Simulation summary

* Na2HgO2 (I4/mmm): a fit to the RPA's screening (on r²SCAN's bands) range-separation parameter μ 1.27 Å⁻¹
* Pd2Ag3 (R-3m): DFT-r2SCAN bulk modulus 133 GPa
* Ba4Ag4Si2Te9 (Pbam): DFT-r2SCAN density ρ 5.87 g/cc, decomposition energy ΔEd (compound minus competing phases) -24 meV atom⁻¹, cohesive energy (E_coh) 3.61 eV atom⁻¹
* LuYO3 (P3m1): DFT-HSE06 computed band-gap energy 5.81 eV
* AgCu2PTe4 (I-42m), (101)-oriented surface: r²SCAN+rVV10 surface energy σ 0.48 J/m^2
* Ag3InF7 (C2/c): r²SCAN+rVV10 max. atomic moment 0.48 μ_B, saturation magnetization 0.00 T, FM stabilisation energy against the most favourable competing order -19 meV per magnetic atom
* Ni3Sn-type MoRh3: DFT-r2SCAN net magnetic moment μ 0.00 μ_B/atom
* Sr2Pd2Sb (C2/c): r²SCAN+rVV10 atomic volume 24.7 Å³/atom
* Cu2MnSiTe4 (I-42m): DFT-r2SCAN computed direct band gap 0.87 eV
* Ti2WIn (P4/mmm): r²SCAN+rVV10 density ρ 9.50 g/cc, decomposition energy ΔEd (compound minus competing phases) -35 meV atom⁻¹, cohesive energy (E_coh) 5.44 eV atom⁻¹, D(EF) 0.59 per eV per atom
* chalcopyrite MgSnAs2 (I-42d), (102) surface: DFT-r2SCAN surface energy σ 0.68 J/m^2
* LaCuW2O8 (P-1): DFT-HSE06 heat of formation -2.31 eV atom⁻¹
* Ta5Nb2W5 (C2/m), (001)-oriented surface: the study of adsorption in HSE06 (starting from r²SCAN's structures) (remark: on one of two sides that nearly tie) DFT-HSE06 adsorption energy of atomic oxygen -2.168 eV
* η-carbide Mo3Mn3C, (311)-oriented surface: DFT-r2SCAN surface energy σ 2.74 J/m^2
* Au3HfTe4 (C2/m): DFT-r2SCAN density ρ 8.80 g/cc, decomposition energy ΔEd (compound minus competing phases) 141 meV atom⁻¹, cohesive energy (E_coh) 3.50 eV atom⁻¹, D(EF) 0.27 per eV per atom
* Mg3NiO4 (Pm-3m), gap: HSE06, wavelength: 589, thickness: 500: r²SCAN+U with independent particles and HSE06's gap, at 589 nm sub-direct-gap refractive index n(589 nm) 1.85, birefringence Δn at 589 nm for a photon energy below the direct gap 0.000